Simulation summary

Formula & Symmetry & Case & Method & Remark & a_iso(²⁷Al) [MHz] & Axial part b of the aluminum-27 hyperfine interaction (A∥ = A_iso + 2b) [MHz] \\
\hline
wurtzite AlN & P63mc & Mg on Al's site next to Zn on Al's site, charge -1, spin 1/2, about Cs symmetry, nucleus: Al with 4 N at 1.86 to 1.90 Å, 1.86 Å from the atom with the most spin, mean of 2 alike & PBEsol on HSE06 geometries & the isotropic part lacks core polarization & -17.1 & 0.50 \\
theta-Al2O3 & - & oxygen vacancy neighboring substitutional hafnium on the aluminum site, charge 0, spin 1/2, on the Al site with 6 O at a mean 1.93 Å and the O site with 3 Al at a mean 1.79 Å, about Cs symmetry, nucleus: Al with 4 O at 1.74 to 1.80 Å, 5.07 Å from the atom with the most spin, mean of 2 alike & r²SCAN on HSE06 geometries & the isotropic part lacks core polarization & 15.0 & 1.07 \\